Simulation summary

EuCuSi (Pnma) was studied in DFT-r2SCAN, where its enthalpy of formation equals -0.45 eV atom⁻¹.

Measurements on AgBiS2 (phase not stated) find a formation enthalpy of -118.6 kJ/mol (298 K, EMF). AgBiS2 (P3m1) was studied in r2SCAN+D4, where its enthalpy of formation equals -0.32 eV atom⁻¹.

Cs3TlF6 (Fm-3m) was studied in DFT-r2SCAN, where its enthalpy of formation equals -2.62 eV atom⁻¹.

Within DFT-PBE, LiH2F3 (P3121) is found to have an enthalpy of formation of -2.03 eV atom⁻¹.

Mg5PbBi2 (I-4m2) was studied in DFT-r2SCAN, where its enthalpy of formation equals -0.26 eV atom⁻¹.

Within DFT-r2SCAN, YScNiAl2 (C2/m) is found to have an enthalpy of formation of -0.49 eV atom⁻¹.

HgPdF4 (I4/mcm) was studied in DFT-r2SCAN, where its enthalpy of formation equals -1.50 eV atom⁻¹.

Within r2SCAN+U, Y3Fe2Mo2O13 (P1) is found to have an enthalpy of formation of -2.53 eV atom⁻¹.

Within DFT-PBE, KNaZrF6 (P312) is found to have an enthalpy of formation of -3.37 eV atom⁻¹.

Within DFT-r2SCAN, Sr5Sn2P6 (Pbam) is found to have an enthalpy of formation of -1.02 eV atom⁻¹.

stannite-type CuMn2InSe4 (I-42m) was studied in DFT-PBE, where its enthalpy of formation equals -0.43 eV atom⁻¹.

CuCd(OH)4 (Pm) was studied in r2SCAN+D4, where its enthalpy of formation equals -0.99 eV atom⁻¹.

HoVO3 (Pnma) was studied in r2SCAN+U, where its enthalpy of formation equals -3.33 eV atom⁻¹.

Within DFT-r2SCAN, Mn3Co3B2 (P21) is found to have an enthalpy of formation of -0.23 eV atom⁻¹.

Ca2ZnSi3 (P6/mmm) was studied in DFT-r2SCAN, where its enthalpy of formation equals -0.49 eV atom⁻¹.

maxwellite-type NaFe(SO4)F was studied in DFT-r2SCAN, where its enthalpy of formation equals -1.88 eV atom⁻¹.